First-principles data

La2Al3Si3 (P3m1), (0001) surface by r²SCAN => surface energy 0.9 J/m2
MgCu$_2$Si$_2$ (114) surface (I4/mmm, no. 139) by r²SCAN => surface energy 1.2 J/m2
Sr$_{16}$Bi$_7$PdPtSc$_7$O$_{48}$ (1$\bar{1}$0) surface (P$\bar{1}$, no. 2) by r²SCAN (remark: may be polar) => surface energy 1.3 J/m2
Li$_2$SrSiO$_4$ (112) surface (I$\bar{4}$2m, no. 121) by r²SCAN => surface energy 1.2 J/m2
Zr$_3$As (010) surface (Cmcm, no. 63) by r²SCAN => surface energy 1.8 J/m2
CaAu3Ga4 (P4/mmm), (101) surface by r2SCAN+rVV10 => surface energy 1.1 J/m2
triclinic AlTiO₃ (P1̄), (011) facet by r²SCAN => surface energy 1.5 J/m2
HgCdTa$_2$O$_7$ (101) surface (Imma, no. 74) by r²SCAN => surface energy 1.1 J/m2
Ni$_3$PtGa$_3$Al (3$\bar{1}$$\bar{2}$1) surface (R3, no. 146), treated as non-magnetic by r²SCAN => surface energy 1.6 J/m2
BiCu$_2$O$_4$ (211) surface (I4$_1$/a, no. 88) by r2SCAN+U+rVV10 => surface energy 1.1 J/m2
Co9Ga8Sb2 (I4/mmm), (001) surface by r²SCAN => surface energy 0.1 J/m2
YScNi$_2$ (001) surface (Amm2, no. 38), treated as non-magnetic by r²SCAN => surface energy 1.1 J/m2
Ag$_8$PbMg$_{16}$ZnGa$_6$S$_{32}$ (221) surface (P$\bar{4}$2m, no. 111) by r²SCAN (remark: may be polar) => surface energy 0.7 J/m2
Hf$_3$ZrO$_8$ (114) surface (I$\bar{4}$2m, no. 121) by r²SCAN => surface energy 1.3 J/m2
InAlSb$_2$ (010) surface (Pna2$_1$, no. 33) by r2SCAN+rVV10 => surface energy 0.6 J/m2
IrPd$_2$Sb$_3$ (001) surface (Pnma, no. 62) by r²SCAN => surface energy 0.8 J/m2
Tl3SbS3 (R3m), (10-11) surface by r2SCAN+rVV10 => surface energy 0.3 J/m2
norbergite-type Al$_3$BO$_6$ (021) surface by r²SCAN => surface energy 2.0 J/m2
CuAu2NbSe4 (P-42m), (100) surface by r2SCAN+rVV10 (remark: may be polar) => surface energy 0.6 J/m2
ScNi$_4$Ge$_2$ (301) surface (P4$_2$/mnm, no. 136), treated as non-magnetic by r²SCAN => surface energy 1.8 J/m2
ZnAl2GeAs4 (Cmc21), (130) surface by r²SCAN => surface energy 0.7 J/m2
BaThSbS (R3m), (10-17) surface by r2SCAN+rVV10 => surface energy 0.8 J/m2
Cu$_3$Sc$_2$InO$_6$ (21$\bar{3}$0) surface (P6$_3$/mcm, no. 193) by r²SCAN => surface energy 1.0 J/m2
AgSbO$_3$ (100) surface (F$\bar{4}$3m, no. 216) by r²SCAN (remark: may be polar) => surface energy 1.4 J/m2
Sc$_3$Ni$_7$B$_2$ (10$\bar{1}$3) surface (P6$_3$/mmc, no. 194), treated as non-magnetic by r²SCAN => surface energy 2.2 J/m2
Al$_7$As$_5$Se$_3$ (010) surface (Pmc2$_1$, no. 26) by r2SCAN+rVV10 => surface energy 0.7 J/m2
RbCu$_2$TaS$_4$ (11$\bar{1}$) surface (C2/m, no. 12) by r²SCAN => surface energy 0.3 J/m2
Ba16TiOsW6O40 (Cm), (001) surface by r²SCAN => surface energy 0.5 J/m2
Mg5Sn3P6Te2 (I-43m), (110) surface by r2SCAN+rVV10 => surface energy 0.8 J/m2
Nb$_2$Ni$_5$Cu (010) surface (Pmm2, no. 25), treated as non-magnetic by r²SCAN => surface energy 2.7 J/m2
Cs$_3$ZnF$_5$ (100) surface (I4/mcm, no. 140) by r²SCAN => surface energy 0.3 J/m2
β-NaAlO$_2$ (011) surface by r²SCAN => surface energy 1.5 J/m2